{"formula": "Cd5OS4", "sg": "I-4m2", "case": "(100) surface, 4.1 Å film", "xc": "HSE06", "remark": "doubtful: the cells may differ in a second way, such as a distortion that only some of them made, so their differences needn't come from the stated change", "γ_surf [J m⁻²]": 0.33}
{"formula": "(001) Nb2B3 surface", "sg": "Cmcm", "case": "4.7 Å film", "xc": "optPBE-vdW", "remark": "doubtful: it includes the strain energy of another functional's geometry", "γ_surf [J m⁻²]": 3.19}
{"formula": "(10-10) RuMgAs surface", "sg": "P-62m", "case": "17.3 Å film", "xc": "PET-MAD-S 1.6 (machine-learned potential)", "γ_surf [J m⁻²]": 1.49}
{"formula": "(010) Cd2CaCs2S4 surface", "sg": "C2/m", "case": "4.2 Å film", "xc": "PET-OMAD-S (machine-learned potential)", "γ_surf [J m⁻²]": 0.46}
{"formula": "(111) antifluorite magnesium germanide surface", "case": "7.4 Å film", "xc": "PET-OMat-S (machine-learned potential)", "γ_surf [J m⁻²]": 0.57}
{"formula": "(100) RuWV surface", "sg": "P4/nmm", "case": "4.5 Å film", "xc": "optB88-vdW", "remark": "doubtful: it includes the strain energy of another functional's geometry", "γ_surf [J m⁻²]": 3.31}
{"formula": "(100) Co2LaP2 surface", "sg": "P4/nmm", "case": "4.0 Å film", "xc": "r2SCAN", "remark": "doubtful", "γ_surf [J m⁻²]": 1.21}
{"formula": "(110) Bi2SnMg surface", "sg": "I-42d", "case": "11.9 Å film", "xc": "PBEsol+D3(BJ)", "remark": "doubtful: it includes the strain energy of another functional's geometry", "γ_surf [J m⁻²]": 0.60}
{"formula": "Sr2AgGe2", "sg": "C2/m", "case": "(010) surface, 9.3 Å film", "xc": "HSE06", "remark": "doubtful: it includes the strain energy of another functional's geometry", "γ_surf [J m⁻²]": 0.84}
{"formula": "Mg3Hf3Zr", "sg": "P63/m", "case": "(0001) surface, 7.4 Å film", "xc": "r2SCAN", "γ_surf [J m⁻²]": 1.40}
{"formula": "(100) CdNa2GeO4 surface", "sg": "I-4", "case": "10.3 Å film", "xc": "HSE06", "remark": "doubtful: it includes the strain energy of another functional's geometry", "γ_surf [J m⁻²]": 0.88}
{"formula": "(001) Pb2SO4F2 surface", "sg": "C2/c", "case": "8.2 Å film", "xc": "HSE06", "γ_surf [J m⁻²]": 0.22}
{"formula": "(100) CdNaK2F6 surface", "sg": "I4/m", "case": "12.0 Å film", "xc": "r2SCAN+SOC", "remark": "doubtful: it includes the strain energy of another functional's geometry", "γ_surf [J m⁻²]": 0.44}
{"formula": "Cu2GeS3 (copper germanium sulfide)", "sg": "Cmc2_1", "case": "(010)-oriented surface, 9.6 Å film", "xc": "HSE06", "γ_surf [J m⁻²]": 0.30}
{"formula": "Ni3Sn2Sb", "sg": "Cmcm", "case": "(100) surface, 11.8 Å film", "xc": "HISS", "remark": "doubtful: it includes the strain energy of another functional's geometry", "γ_surf [J m⁻²]": 1.43}
{"formula": "(100) Nb2Hf2CN2 surface", "sg": "Imm2", "case": "6.6 Å film", "xc": "r2SCAN", "γ_surf [J m⁻²]": 1.74}
{"formula": "(101) ordered Ta0.8Nb0.2Ir surface", "sg": "P4/mmm", "case": "11.3 Å film", "xc": "r2SCAN+SOC", "remark": "doubtful: it includes the strain energy of another functional's geometry", "γ_surf [J m⁻²]": 2.99}
{"formula": "corundum-type Ti2O3", "sg": "R-3c", "case": "(11-20) surface, 5.0 Å film", "xc": "r2SCAN", "γ_surf [J m⁻²]": 1.45}
{"formula": "(110) Au2Yb surface", "sg": "I4/mmm", "case": "7.8 Å film", "xc": "PBEsol", "γ_surf [J m⁻²]": 0.85}
{"formula": "Cs2Se", "sg": "Fdd2", "case": "(010) surface, 14.4 Å film", "xc": "HISS", "remark": "doubtful: it includes the strain energy of another functional's geometry", "γ_surf [J m⁻²]": 0.06}
{"formula": "(001) W2Sc2C3 surface", "sg": "C2/m", "case": "15.5 Å film", "xc": "HSE12", "remark": "doubtful: it includes the strain energy of another functional's geometry", "γ_surf [J m⁻²]": 2.47}
{"formula": "(001) NbZrO4 surface", "sg": "C2/m", "case": "12.8 Å film", "xc": "MACE-MPA-0 (machine-learned potential)", "γ_surf [J m⁻²]": 0.55}
{"formula": "CrAu8Ag2", "sg": "P-1", "case": "(001) surface, 7.6 Å film", "xc": "HSE06", "remark": "not the ground state; doubtful: it includes the strain energy of another functional's geometry", "γ_surf [J m⁻²]": 1.03}
{"formula": "(100) Bi2Co2TaSc surface", "sg": "Pmn2_1", "case": "4.3 Å film", "xc": "LDA", "remark": "doubtful: it includes the strain energy of another functional's geometry", "γ_surf [J m⁻²]": 1.61}
{"formula": "(100) Al3GaBAs5 surface", "sg": "Imm2", "case": "5.8 Å film", "xc": "PBEsol", "γ_surf [J m⁻²]": 0.83}
{"formula": "Ti3Cu2", "sg": "I4/mmm", "case": "(101) surface, 12.0 Å film", "xc": "PBEsol", "γ_surf [J m⁻²]": 2.35}
{"formula": "Ta4FeZn", "sg": "P4/mcc", "case": "(101) surface, 3.9 Å film", "xc": "PET-OMat-S (machine-learned potential)", "γ_surf [J m⁻²]": 2.31}
{"formula": "(11-20) BiInTe2 surface", "sg": "R-3m", "case": "4.5 Å film", "xc": "LDA", "remark": "doubtful: it includes the strain energy of another functional's geometry", "γ_surf [J m⁻²]": 0.37}
{"formula": "(311) Cu3Au-type Ni3Mn surface", "case": "6.3 Å film", "xc": "PET-OMat-S (machine-learned potential)", "γ_surf [J m⁻²]": 2.46}
{"formula": "Ta2Mo", "sg": "C2/m", "case": "(100) surface, 16.0 Å film", "xc": "EAM (force field)", "γ_surf [J m⁻²]": 2.45}
{"formula": "(010) Pt2CoFe surface", "sg": "Cm", "case": "6.7 Å film", "xc": "EAM (force field)", "γ_surf [J m⁻²]": 2.77}
{"formula": "(111) Cu3Au-type InPt3 surface", "case": "6.9 Å film", "xc": "HSE06", "remark": "doubtful: it includes the strain energy of another functional's geometry", "γ_surf [J m⁻²]": 1.44}